First-principles data

## Cd2Hg8Se3STe6 in Pm
r²SCAN results
calculated band gap: 0.00 eV

## Fe4CoAl, (110) slab, slab thickness of about 8 Å
HSE06 results
calculated band gap: 0.00 eV